Calculated properties

Within r²SCAN+rVV10, holmium-doped Hf0.5Zr0.5O2 in the polar Pca2_1 phase, Ho on 18.8% of cation sites with compensating V_O on 4.69% of O sites (σ = 0, Hf13Zr13Ho6O61 SQS (one configuration), monodomain, direction 1 = longest axis, direction 3 = +P defined from the fluorite structure) (remark: not checked against measurements; the polar phase is strongly distorted; a more distorted form of the stress-free polar phase is lower) is found to have an elastic tensor component C11 of 311 GPa, an elastic tensor component C22 of 388 GPa, an elastic tensor component C33 of 369 GPa, an elastic tensor component C23 of 132 GPa, an elastic tensor component C13 of 96 GPa and an elastic tensor component C12 of 133 GPa.